Computed values

Within r2SCAN, an O atom (bonded to 4 Zn; 3.29 Å from the defect) at an O vacancy holding one H (charge +1; as H on metal; the missing O was bonded to 2 In and 2 Zn; nearest metals Zn at 1.9 Å, Zn at 2.2 Å, In at 2.4 Å, In at 2.4 Å and Zn at 3.1 Å) in amorphous oxide of In and Zn in the atomic ratio 1:3 (remark: not checked against measurements; a learned potential made the glass; without the cell's charged background, about 0.2 eV higher per unit of positive charge; with the core hole its sign may differ) is found to have an O 1s binding energy shift in the initial-state approximation, relative to the O mean in the pristine film of 0.13 eV and an initial-state chemical shift of the O 1s XPS binding energy from the same atom's defect-free value of 0.06 eV.
An O atom (bonded to 2 In and 2 Zn; 3.93 Å from the defect) at an O vacancy holding two H (charge 0; as two H on metals; the missing O was bonded to 2 In, 1 Ga and 1 Zn; nearest metals Zn at 1.7 Å, Ga at 2.0 Å, In at 2.8 Å, In at 2.8 Å and In at 3.2 Å) in a-InGaZnO (In:Ga:Zn = 3:2:1) was studied in r2SCAN (remark: not checked against measurements; a learned potential made the glass; includes a lasting rearrangement of the glass; with the core hole its sign may differ), where its O 1s binding energy shift in the initial-state approximation, relative to the O mean in the pristine film equals 0.00 eV and its initial-state chemical shift of the O 1s XPS binding energy from the same atom's defect-free value equals 0.00 eV.
An O atom (bonded to 2 In and 2 Zn; 2.67 Å from the defect) at an O vacancy (charge +2; the missing O was bonded to 2 In and 2 Zn; nearest metals Zn at 2.3 Å, In at 2.4 Å, In at 2.4 Å, Zn at 2.7 Å and In at 3.8 Å) in amorphous oxide of In and Zn in the atomic ratio 5:1 was studied in r2SCAN (remark: not checked against measurements; a learned potential made the glass; without the cell's charged background, about 0.2 eV higher per unit of positive charge; with the core hole its sign may differ), where its O 1s binding energy shift in the initial-state approximation, relative to the O mean in the pristine film equals 0.57 eV and its initial-state chemical shift of the O 1s XPS binding energy from the same atom's defect-free value equals 0.58 eV.
Within r2SCAN, an O atom (bonded to 1 Ga and 3 Zn; 3.76 Å from the defect) at interstitial H (charge -1; as a hydroxyl; nearest metals Zn at 2.4 Å, Ga at 2.4 Å, In at 2.6 Å, In at 2.8 Å and Zn at 3.0 Å) in amorphous In-Ga-Zn oxide (In:Ga:Zn = 2:1:3) (remark: not checked against measurements; a learned potential made the glass; metals trap two of the electrons, and in HSE06 such forms are almost never as stable as charge +1; without the cell's charged background, about 0.2 eV higher per unit of positive charge; with the core hole its sign may differ) is found to have an O 1s binding energy shift in the initial-state approximation, relative to the O mean in the pristine film of 0.05 eV and an initial-state chemical shift of the O 1s XPS binding energy from the same atom's defect-free value of -0.09 eV.
An O atom (bonded to 3 Ga; 3.12 Å from the defect) at interstitial H (charge +1; as a hydroxyl; nearest metals Ga at 2.3 Å, Ga at 2.4 Å, Ga at 2.5 Å, Ga at 2.6 Å and Ga at 3.4 Å) in amorphous oxide of Ga and Zn in the atomic ratio 5:1 was studied in r2SCAN (remark: not checked against measurements; a learned potential made the glass; includes a lasting rearrangement of the glass; without the cell's charged background, about 0.2 eV higher per unit of positive charge; with the core hole its sign may differ), where its O 1s binding energy shift in the initial-state approximation, relative to the O mean in the pristine film equals 0.72 eV and its initial-state chemical shift of the O 1s XPS binding energy from the same atom's defect-free value equals 0.00 eV.
Within r2SCAN, an O atom (bonded to 2 In and 2 Zn; 3.08 Å from the defect) at an O vacancy (charge +2; the missing O was bonded to 1 In, 1 Ga and 1 Zn; nearest metals Ga at 1.9 Å, Zn at 2.1 Å, In at 3.0 Å, In at 3.1 Å and In at 3.4 Å) in a-InGaZnO (In:Ga:Zn = 1:2:1) (remark: not checked against measurements; a learned potential made the glass; the structure isn't a minimum in HSE06; includes a lasting rearrangement of the glass; without the cell's charged background, about 0.2 eV higher per unit of positive charge; with the core hole its sign may differ) is found to have an O 1s binding energy shift in the initial-state approximation, relative to the O mean in the pristine film of 0.11 eV and an initial-state chemical shift of the O 1s XPS binding energy from the same atom's defect-free value of 0.38 eV.
Within r2SCAN, an O atom (bonded to 4 In; 3.76 Å from the defect) at interstitial H (charge -1; as H on metal; nearest metals Ga at 1.6 Å, In at 2.3 Å, In at 3.0 Å, Ga at 3.4 Å and In at 3.5 Å) in amorphous oxide of In and Ga in the atomic ratio 3:1 (remark: not checked against measurements; a learned potential made the glass; usually not the lowest form at this charge; includes a lasting rearrangement of the glass; without the cell's charged background, about 0.2 eV higher per unit of positive charge; with the core hole its sign may differ) is found to have an O 1s binding energy shift in the initial-state approximation, relative to the O mean in the pristine film of -0.19 eV and an initial-state chemical shift of the O 1s XPS binding energy from the same atom's defect-free value of 0.10 eV.
Within r2SCAN, an O atom (bonded to 1 In, 1 Ga and 2 Zn; 3.22 Å from the defect) at an O vacancy holding two H (charge +2; as one H on metal and a hydroxyl; the missing O was bonded to 2 In and 2 Zn; nearest metals Zn at 1.9 Å, In at 2.2 Å, In at 2.5 Å, Zn at 2.6 Å and Ga at 3.3 Å) in a-InGaZnO (In:Ga:Zn = 1:1:2) (remark: not checked against measurements; a learned potential made the glass; without the cell's charged background, about 0.2 eV higher per unit of positive charge; with the core hole its sign may differ) is found to have an O 1s binding energy shift in the initial-state approximation, relative to the O mean in the pristine film of 0.25 eV and an initial-state chemical shift of the O 1s XPS binding energy from the same atom's defect-free value of 0.07 eV.
An O atom (bonded to 1 In and 2 Ga; 2.47 Å from the defect) at an O vacancy holding one H (charge -1; as H on metal; the missing O was bonded to 2 In and 1 Ga; nearest metals In at 1.6 Å, Ga at 2.4 Å, In at 2.4 Å, Ga at 2.8 Å and Zn at 3.1 Å) in amorphous In-Ga-Zn oxide (In:Ga:Zn = 2:3:1) was studied in r2SCAN (remark: not checked against measurements; a learned potential made the glass; metals trap two of the electrons, and in HSE06 such forms are almost never as stable as charge +1; without the cell's charged background, about 0.2 eV higher per unit of positive charge; with the core hole its sign may differ), where its O 1s binding energy shift in the initial-state approximation, relative to the O mean in the pristine film equals 0.07 eV and its initial-state chemical shift of the O 1s XPS binding energy from the same atom's defect-free value equals 0.36 eV.
An O atom (bonded to 2 Ga and 1 Zn; 3.97 Å from the defect) at an O vacancy (charge +2; the missing O was bonded to 2 Ga and 2 Zn; nearest metals Ga at 2.1 Å, Ga at 2.3 Å, Zn at 2.4 Å, Zn at 2.7 Å and Ga at 3.6 Å) in amorphous oxide of Ga and Zn in the atomic ratio 2:1 was studied in r2SCAN (remark: not checked against measurements; a learned potential made the glass; without the cell's charged background, about 0.2 eV higher per unit of positive charge; with the core hole its sign may differ), where its O 1s binding energy shift in the initial-state approximation, relative to the O mean in the pristine film equals -0.18 eV and its initial-state chemical shift of the O 1s XPS binding energy from the same atom's defect-free value equals 0.86 eV.
Within r2SCAN, an O atom (bonded to 3 Ga; 2.92 Å from the defect) at interstitial H (charge -1; as a hydroxyl; nearest metals Ga at 2.4 Å, Ga at 2.6 Å, Ga at 2.8 Å, Ga at 2.8 Å and Ga at 2.9 Å) in amorphous Ga2O3 (remark: not checked against measurements; a learned potential made the glass; metals trap two of the electrons; without the cell's charged background, about 0.2 eV higher per unit of positive charge; with the core hole its sign may differ) is found to have an O 1s binding energy shift in the initial-state approximation, relative to the O mean in the pristine film of -0.16 eV and an initial-state chemical shift of the O 1s XPS binding energy from the same atom's defect-free value of 0.20 eV.
An O atom (bonded to 1 In and 2 Ga; 3.82 Å from the defect) at an O vacancy holding one H (charge +1; as H on metal; the missing O was bonded to 1 Ga and 3 Zn; nearest metals Zn at 1.6 Å, Ga at 2.3 Å, Zn at 2.5 Å, Ga at 3.0 Å and Zn at 3.2 Å) in a-InGaZnO (In:Ga:Zn = 1:3:6) was studied in r2SCAN (remark: not checked against measurements; a learned potential made the glass; without the cell's charged background, about 0.2 eV higher per unit of positive charge; with the core hole its sign may differ), where its O 1s binding energy shift in the initial-state approximation, relative to the O mean in the pristine film equals 0.34 eV and its initial-state chemical shift of the O 1s XPS binding energy from the same atom's defect-free value equals 0.12 eV.
Within r2SCAN, an O atom (bonded to 1 Ga and 2 Zn; 3.67 Å from the defect) at an O vacancy with one H 2.6 Å away (charge -1; as H on metal; the missing O was bonded to 2 In and 1 Zn; the metals nearest to the vacant site are In at 1.5 Å, In at 1.9 Å, Zn at 3.3 Å, Zn at 3.4 Å and Zn at 3.5 Å) in a-InGaZnO$_{4}$ (low density, 5.53 g/cc) (remark: not checked against measurements; a learned potential made the glass; the structure isn't a minimum in HSE06; metals trap two of the electrons, and in HSE06 such forms are almost never as stable as charge +1; without the cell's charged background, about 0.2 eV higher per unit of positive charge; with the core hole its sign may differ) is found to have an O 1s binding energy shift in the initial-state approximation, relative to the O mean in the pristine film of -0.26 eV and an initial-state chemical shift of the O 1s XPS binding energy from the same atom's defect-free value of -0.24 eV.
An O atom (bonded to 3 In and 1 Zn; 3.68 Å from the defect) at interstitial H (charge -1; as H on metal; nearest metals Zn at 1.7 Å, Zn at 2.0 Å, In at 2.0 Å, In at 2.8 Å and Zn at 3.3 Å) in amorphous In-Zn oxide (In:Zn = 1:2) was studied in r2SCAN (remark: not checked against measurements; a learned potential made the glass; it may ionize in a larger cell; usually not the lowest form at this charge; without the cell's charged background, about 0.2 eV higher per unit of positive charge; with the core hole its sign may differ), where its O 1s binding energy shift in the initial-state approximation, relative to the O mean in the pristine film equals -0.47 eV and its initial-state chemical shift of the O 1s XPS binding energy from the same atom's defect-free value equals -0.10 eV.
An O atom (bonded to 2 In and 1 Zn; 3.01 Å from the defect) at an O vacancy with one H 3.0 Å away (charge -1; as H on metal; the missing O was bonded to 1 In and 2 Zn; the metals nearest to the vacant site are In at 1.5 Å, Zn at 1.7 Å, Zn at 2.6 Å, Ga at 3.1 Å and Zn at 3.1 Å) in a-InGaZnO (In:Ga:Zn = 1:1:4) was studied in r2SCAN (remark: not checked against measurements; a learned potential made the glass; metals trap two of the electrons, and in HSE06 such forms are almost never as stable as charge +1; without the cell's charged background, about 0.2 eV higher per unit of positive charge; with the core hole its sign may differ), where its O 1s binding energy shift in the initial-state approximation, relative to the O mean in the pristine film equals -0.08 eV and its initial-state chemical shift of the O 1s XPS binding energy from the same atom's defect-free value equals 0.17 eV.
An O atom (bonded to 2 Ga and 1 Zn; 3.97 Å from the defect) at an O vacancy holding one H (charge -1; as H on metal; the missing O was bonded to 2 Ga and 1 Zn; nearest metals Ga at 1.2 Å, Ga at 1.8 Å, Zn at 2.1 Å, Ga at 3.4 Å and Ga at 3.7 Å) in amorphous Ga-Zn oxide (Ga:Zn = 1:1) was studied in r2SCAN (remark: not checked against measurements; a learned potential made the glass; metals trap two of the electrons; without the cell's charged background, about 0.2 eV higher per unit of positive charge; with the core hole its sign may differ), where its O 1s binding energy shift in the initial-state approximation, relative to the O mean in the pristine film equals 0.20 eV and its initial-state chemical shift of the O 1s XPS binding energy from the same atom's defect-free value equals 0.08 eV.
An O atom (bonded to 1 Ga and 3 Zn; to 1 Ga and 2 Zn without the defect; 3.88 Å from the defect) at interstitial H (charge +1; as a hydroxyl; nearest metals Zn at 2.3 Å, Zn at 2.5 Å, Ga at 2.6 Å, Zn at 2.8 Å and Zn at 2.9 Å) in amorphous Ga-Zn oxide (Ga:Zn = 1:2) was studied in r2SCAN (remark: not checked against measurements; a learned potential made the glass; without the cell's charged background, about 0.2 eV higher per unit of positive charge; with the core hole its sign may differ), where its O 1s binding energy shift in the initial-state approximation, relative to the O mean in the pristine film equals 0.04 eV and its initial-state chemical shift of the O 1s XPS binding energy from the same atom's defect-free value equals 0.60 eV.
An O atom (bonded to 2 In and 1 Ga; 3.86 Å from the defect) at interstitial H (charge +1; as a hydroxyl; nearest metals In at 2.6 Å, In at 2.6 Å, Zn at 2.7 Å, In at 2.8 Å and In at 3.3 Å) in amorphous In-Ga-Zn oxide (In:Ga:Zn = 10:1:1) was studied in r2SCAN (remark: not checked against measurements; a learned potential made the glass; without the cell's charged background, about 0.2 eV higher per unit of positive charge; with the core hole its sign may differ), where its O 1s binding energy shift in the initial-state approximation, relative to the O mean in the pristine film equals 0.52 eV and its initial-state chemical shift of the O 1s XPS binding energy from the same atom's defect-free value equals 0.50 eV.
An O atom (bonded to 3 Ga; 2.72 Å from the defect) at an O vacancy (charge +2; the missing O was bonded to 3 Ga; nearest metals Ga at 1.6 Å, Ga at 2.4 Å, Ga at 3.1 Å, In at 3.3 Å and Ga at 3.6 Å) in amorphous In-Ga oxide (In:Ga = 1:5) was studied in r2SCAN (remark: not checked against measurements; a learned potential made the glass; includes a lasting rearrangement of the glass; without the cell's charged background, about 0.2 eV higher per unit of positive charge; with the core hole its sign may differ), where its O 1s binding energy shift in the initial-state approximation, relative to the O mean in the pristine film equals 0.17 eV and its initial-state chemical shift of the O 1s XPS binding energy from the same atom's defect-free value equals -0.46 eV.
Within r2SCAN, an O atom (bonded to 2 In and 1 Ga; to 2 In and 2 Ga without the defect; 2.90 Å from the defect) at an O vacancy (charge +2; the missing O was bonded to 1 In, 2 Ga and 1 Zn; nearest metals In at 2.4 Å, Ga at 2.5 Å, Zn at 2.7 Å, Ga at 2.8 Å and Zn at 3.2 Å) in amorphous In-Ga-Zn oxide (In:Ga:Zn = 1:4:1) (remark: not checked against measurements; a learned potential made the glass; includes a lasting rearrangement of the glass; without the cell's charged background, about 0.2 eV higher per unit of positive charge; with the core hole its sign may differ) is found to have an O 1s binding energy shift in the initial-state approximation, relative to the O mean in the pristine film of 0.02 eV and an initial-state chemical shift of the O 1s XPS binding energy from the same atom's defect-free value of -0.05 eV.
Within r2SCAN, an O atom (bonded to 3 In and 1 Zn; 2.30 Å from the defect) at two interstitial H from a split H2 (charge 0; as one H on metal and a hydroxyl; the metals nearest to either H are Zn at 1.7 Å, Zn at 2.0 Å, In at 2.5 Å, In at 2.6 Å and In at 2.6 Å) in amorphous In-Ga-Zn oxide (In:Ga:Zn = 5:1:3) (remark: not checked against measurements; a learned potential made the glass; with the core hole its sign may differ) is found to have an O 1s binding energy shift in the initial-state approximation, relative to the O mean in the pristine film of 0.24 eV and an initial-state chemical shift of the O 1s XPS binding energy from the same atom's defect-free value of -0.06 eV.
An O atom (bonded to 1 In and 3 Zn; 2.93 Å from the defect) at an O vacancy with one H 2.7 Å away (charge -1; as H on metal; the missing O was bonded to 1 In, 1 Ga and 1 Zn; the metals nearest to the vacant site are Ga at 1.6 Å, Zn at 1.7 Å, In at 2.3 Å, Zn at 3.2 Å and Zn at 3.7 Å) in a-InGaZnO (In:Ga:Zn = 5:1:6) was studied in r2SCAN (remark: not checked against measurements; a learned potential made the glass; it may ionize in a larger cell; metals trap two of the electrons, and in HSE06 such forms are almost never as stable as charge +1; without the cell's charged background, about 0.2 eV higher per unit of positive charge; with the core hole its sign may differ), where its O 1s binding energy shift in the initial-state approximation, relative to the O mean in the pristine film equals -0.09 eV and its initial-state chemical shift of the O 1s XPS binding energy from the same atom's defect-free value equals -0.17 eV.
An O atom (bonded to 2 In, 1 Ga and 1 Zn; 3.10 Å from the defect) at an O vacancy holding one H (charge +1; as H on metal; the missing O was bonded to 2 In and 2 Zn; nearest metals Zn at 1.7 Å, Zn at 1.8 Å, In at 2.5 Å, In at 2.7 Å and Zn at 3.6 Å) in a-InGaZnO (In:Ga:Zn = 3:1:1) was studied in r2SCAN (remark: not checked against measurements; a learned potential made the glass; without the cell's charged background, about 0.2 eV higher per unit of positive charge; with the core hole its sign may differ), where its O 1s binding energy shift in the initial-state approximation, relative to the O mean in the pristine film equals 0.28 eV and its initial-state chemical shift of the O 1s XPS binding energy from the same atom's defect-free value equals 0.03 eV.
An O atom (bonded to 3 Ga; to 1 In and 3 Ga without the defect; 2.37 Å from the defect) at an O vacancy holding two H (charge +2; as one H on metal and a hydroxyl; the missing O was bonded to 3 Ga; nearest metals Ga at 2.0 Å, Ga at 2.1 Å, Ga at 2.3 Å, Ga at 2.8 Å and Ga at 3.1 Å) in amorphous oxide of In and Ga in the atomic ratio 1:2 was studied in r2SCAN (remark: not checked against measurements; a learned potential made the glass; without the cell's charged background, about 0.2 eV higher per unit of positive charge; with the core hole its sign may differ), where its O 1s binding energy shift in the initial-state approximation, relative to the O mean in the pristine film equals -0.29 eV and its initial-state chemical shift of the O 1s XPS binding energy from the same atom's defect-free value equals 0.05 eV.
An O atom (bonded to 3 In and 1 Zn; to 4 In without the defect; 2.74 Å from the defect) at an O vacancy holding one H (charge -1; as H on metal; the missing O was bonded to 2 In and 1 Zn; nearest metals In at 1.4 Å, In at 2.0 Å, Zn at 3.1 Å, Zn at 3.2 Å and In at 3.7 Å) in amorphous oxide of In and Zn in the atomic ratio 2:1 was studied in r2SCAN (remark: not checked against measurements; a learned potential made the glass; metals trap two of the electrons, and in HSE06 such forms are almost never as stable as charge +1; includes a lasting rearrangement of the glass; without the cell's charged background, about 0.2 eV higher per unit of positive charge; with the core hole its sign may differ), where its O 1s binding energy shift in the initial-state approximation, relative to the O mean in the pristine film equals 0.14 eV and its initial-state chemical shift of the O 1s XPS binding energy from the same atom's defect-free value equals 0.40 eV.
An O atom (bonded to 3 In and 1 Ga; to 3 In without the defect; 3.28 Å from the defect) at an O vacancy holding two H (charge +2; as one H on metal and a hydroxyl; the missing O was bonded to 1 In and 2 Ga; nearest metals Ga at 1.8 Å, Ga at 2.0 Å, In at 2.6 Å, In at 3.3 Å and In at 3.3 Å) in amorphous In-Ga oxide (In:Ga = 2:1) was studied in r2SCAN (remark: not checked against measurements; a learned potential made the glass; includes a lasting rearrangement of the glass; without the cell's charged background, about 0.2 eV higher per unit of positive charge; with the core hole its sign may differ), where its O 1s binding energy shift in the initial-state approximation, relative to the O mean in the pristine film equals 0.39 eV and its initial-state chemical shift of the O 1s XPS binding energy from the same atom's defect-free value equals 0.65 eV.
An O atom (bonded to 2 In and 2 Zn; 2.97 Å from the defect) at an O vacancy holding one H (charge +1; as H on metal; the missing O was bonded to 2 In and 2 Zn; nearest metals Zn at 1.9 Å, In at 2.1 Å, In at 2.2 Å, Zn at 2.3 Å and Zn at 3.0 Å) in amorphous In-Zn oxide (In:Zn = 1:1) was studied in r2SCAN (remark: not checked against measurements; a learned potential made the glass; without the cell's charged background, about 0.2 eV higher per unit of positive charge; with the core hole its sign may differ), where its O 1s binding energy shift in the initial-state approximation, relative to the O mean in the pristine film equals -0.13 eV and its initial-state chemical shift of the O 1s XPS binding energy from the same atom's defect-free value equals 0.07 eV.
Within r2SCAN, an O atom (bonded to 1 In and 3 Zn; 3.93 Å from the defect) at interstitial H (charge +1; as a hydroxyl; nearest metals Zn at 2.2 Å, Zn at 2.3 Å, Zn at 2.4 Å, Zn at 2.5 Å and Zn at 2.6 Å) in amorphous oxide of In and Zn in the atomic ratio 1:5 (remark: not checked against measurements; a learned potential made the glass; without the cell's charged background, about 0.2 eV higher per unit of positive charge; with the core hole its sign may differ) is found to have an O 1s binding energy shift in the initial-state approximation, relative to the O mean in the pristine film of 0.03 eV and an initial-state chemical shift of the O 1s XPS binding energy from the same atom's defect-free value of 0.10 eV.
An O atom (bonded to 2 In and 1 Ga; 3.66 Å from the defect) at an O vacancy holding two H (charge +2; as one H on metal and a hydroxyl; the missing O was bonded to 3 In and 1 Zn; nearest metals Zn at 1.9 Å, In at 2.1 Å, In at 2.2 Å, Ga at 3.7 Å and In at 3.8 Å) in a-InGaZnO (In:Ga:Zn = 2:1:2) was studied in r2SCAN (remark: not checked against measurements; a learned potential made the glass; without the cell's charged background, about 0.2 eV higher per unit of positive charge; with the core hole its sign may differ), where its O 1s binding energy shift in the initial-state approximation, relative to the O mean in the pristine film equals -0.09 eV and its initial-state chemical shift of the O 1s XPS binding energy from the same atom's defect-free value equals -0.16 eV.